Computed values

crystal  space group  case  theory  result  lab value
3C-SiC:NV⁻ (0.53% C-13, 3.8% Si-29) at an applied strain of (+2, +2, +2)%  -  -  r²SCAN with broken-symmetry determinants  singlet–triplet gap (ES − ET) 0.19 eV  -
HfPSe  Pnma  (001) surface  r2SCAN  surface energy σ 0.05 J m⁻²  -
MgPdAu4Zn4  R-3m  -  r2SCAN  formation energy from the elements -0.37 eV/atom  -
K₂TiF₆ (potassium hexafluorotitanate)  P3̄m1  -  r2SCAN  magnetization M 0.00 μ_B/atom  -
In recoil in GaAs under +2% strain  -  -  PBEsol Born-Oppenheimer dynamics with relativistic knock-on kinematics  incident-electron energy threshold for knock-on damage 320 keV  -
rock-salt RbCl  Fm-3m  -  r²SCAN+rVV10  formation energy from the elements -2.28 eV/atom  formation enthalpy = -435.4 kJ/mol (298 K)
cadmium-doped InAs containing 47 mol% GaAs, with a dopant concentration of 10^18.5 cm⁻³, after growth in 10^−1 bar of hydrogen at 600 °C and anion share 0.6 followed by annealing at 400 °C  -  -  VASP (PBEsol with hybrid band edges)  log10 of the hole concentration in cm⁻³ 18.50; acceptor ionization energy 0.0219 eV; log10 of the compensating charge concentration in cm⁻³ 15.05; supersaturation (μ − μ_sat) -0.0603 eV  -
barium samarium platinum oxide (BaSm₂PtO₅)  P4/mbm  (100) surface  r2SCAN  surface energy σ 1.54 J m⁻²  -